DFT results

Crystal & System & Functional & Remark & Result \\
\hline
amorphous Si3N4 with 4.3 NH2 and 4.3 NH per nm² & reaction N-H* + Hf(NO3)4 → N-Hf(NO3)3* + HNO3, 1.16 nm² cell, gas at 10 Pa & transition-state theory on rev-vdW-DF2//r2SCAN+rVV10 & this method missed its lab check on sticking probabilities; crowded by its periodic images; its edge-sharing tetrahedra may be unusually reactive; one patch of a glass that a learned potential made; the slab has a lower form & Arrhenius E_a of the reaction from the adsorbed state at 250 °C 0.97 eV; log10(k/s⁻¹) from the adsorbed state at 250 °C 2.9; log10(k_rev/s⁻¹) at 250 °C 11.6; log10 of the reactive uptake coefficient at 250 °C -2.7 \\
bare W(110) & reaction TaCl5 → TaCl4* + Cl* at a full inhibitor layer of aniline (bound by aniline → C6H6N* + ½ H2; 2.0 per nm²), 1.48 nm² cell, gas at 10 Pa & transition-state theory on optB88-vdW//r2SCAN+rVV10 & not checked against measurements; the inhibitors move aside, over an unknown barrier; with estimated vibrations & Arrhenius E_a of the reaction from the adsorbed state at 400 °C 0.29 eV; log10(k/s⁻¹) from the adsorbed state at 400 °C 11.0; log10(k_rev/s⁻¹) at 400 °C 4.5; log10 of the reactive uptake coefficient at 400 °C 0.0 \\
amorphous SiO2 with 4.1 OH per nm² & reaction O-H* + HfCpCl3 → O-Hf(C5H5)Cl2* + HCl (HfCpCl3 = trichloro(cyclopentadienyl)hafnium) at a full inhibitor layer of acetic acid (bound by AcOH + OH* → C2H3O2* + H2O; 3.4 per nm²), less one molecule per cell,, 1.45 nm² cell, gas at 10 Pa & transition-state theory on r2SCAN+rVV10 & not checked against measurements; one patch of a glass that a learned potential made; the slab has a lower form; with estimated vibrations & Arrhenius E_a of the reaction from the adsorbed state at 250 °C 0.67 eV; log10 of the prefactor of the reaction from the adsorbed state in s⁻¹ at 250 °C 13.1; log10(k/s⁻¹) from the adsorbed state at 250 °C 6.6; log10(k_rev/s⁻¹) at 250 °C 10.6; −k_B d ln k_des/d(1/T) of the gaseous product at 250 °C 0.27 eV; log10 of the attempt frequency for desorption of the volatile product in s⁻¹ at 250 °C 14.5 \\
amorphous HfO2 surface with an OH density of 6.7 nm⁻² & reaction C2H3O2* + H2 → AcOH + H* at a full inhibitor layer of acetic acid (bound by AcOH + OH* → C2H3O2* + H2O; 6.7 per nm²), 1.19 nm² cell, gas at 10 Pa & transition-state theory on r2SCAN+rVV10 & this method missed its lab check on layers' densities and losses; an approximate top, which may be no true saddle; an unconfirmed saddle; one patch of a glass that a learned potential made; with estimated vibrations & Arrhenius E_a of the reaction from the adsorbed state at 250 °C 2.12 eV; log10 of the prefactor of the reaction from the adsorbed state in s⁻¹ at 250 °C 11.5; log10(k/s⁻¹) from the adsorbed state at 250 °C -8.9; log10(k_rev/s⁻¹) at 250 °C 12.0; log10 of the reactive uptake coefficient at 250 °C -22.3 \\